Calculated properties

| compound | symmetry | functional | compression modulus [GPa] | experiment |
|---|---|---|---|---|
| MgZnSiO4 | R-3 | r2SCAN | 127 | - |
| orthorhombic gallium arsenide | No. 58 | r2SCAN | 69 | GaAs (zincblende, F-43m): bulk modulus = 77 GPa |
| orthorhombic LiSiB$_{6}$ | No. 64 | r2SCAN | 168 | - |
| alpha-AgVO3 | C2/c | r²SCAN+U | 42 | - |
| NiMnO3 | C2/m | r²SCAN+U | 129 | - |
| Sc5Ge2S3 | C2/m | r2SCAN | 92 | - |
| K2PtP2 | Cmcm | r²SCAN+rVV10 | 28 | - |
| orthorhombic ZnInSbTe | No. 31 | r2SCAN | 45 | - |
| tetragonal Hf$_{2}$Rh$_{2}$In | No. 127 | r2SCAN | 160 | - |
| rhombohedral VMoO$_{3}$ | No. 148 | r²SCAN+U | 210 | - |
| rhombohedral ordered Ga$_{0.75}$Al$_{1.25}$O$_{3}$ | No. 161 | r2SCAN | 248 | - |
| Na2ScSbTe4 | P2/m | r²SCAN+rVV10 | 35 | - |
| triclinic Mg$_{8}$V$_{15}$O$_{29}$(BO$_{3}$) | No. 1 | r²SCAN+U | 166 | - |
| cubic Ir$_{32}$ZnAl$_{31}$ | No. 229 | r2SCAN | 252 | - |
| monoclinic Ni$_{3}$CoTe$_{8}$ | No. 10 | r2SCAN | 55 | - |
| Sr3Rh2Bi3 | Cmcm | r²SCAN+rVV10 | 56 | - |
| tetragonal RhCu$_{3}$Be$_{4}$ | No. 123 | r2SCAN | 168 | - |
| orthorhombic SrSi$_{4}$O$_{9}$ | No. 46 | r2SCAN | 67 | - |
| NbGe2 | Cccm | r2SCAN | 151 | - |
| monoclinic Zn$_{3}$WO$_{6}$ | No. 15 | r²SCAN+rVV10 | 145 | - |
| SrLa12Sn2TcO24 | P-1 | r2SCAN | 114 | - |
| Ca2OsO6 | P42/mnm | r2SCAN | 106 | - |
| Bi10MnTe7 | C2/m | r²SCAN+rVV10 | 37 | - |
| monoclinic CuIn$_{3}$Se$_{5}$ | No. 4 | r²SCAN+rVV10 | 37 | - |
| hexagonal Y$_{2}$CuAl$_{3}$ | No. 194 | r2SCAN | 86 | - |
| triclinic Ru$_{2}$O$_{2}$F$_{5}$ | No. 2 | r2SCAN | 24 | - |
| orthorhombic Ni$_{7}$Cu$_{6}$AlGe$_{2}$ | No. 47 | r2SCAN | 186 | - |
| LiGeSi3As4 | P2/m | r²SCAN+rVV10 | 36 | - |
| Ba4GeP4 | P-43n | r2SCAN | 43 | - |
| Hg3Mo8Se16 | P-3m1 | r²SCAN+rVV10 | 42 | - |
| tetragonal Ba$_{2}$Sc$_{8}$Ir$_{5}$Pd$_{3}$ | No. 139 | PBEsol | 55 | - |
| SrCaO2 | I41/amd | r2SCAN | 104 | - |